First-principles data

1. NbWO5 (I4mm): GGA-PBEsol calculated band gap 0.0 eV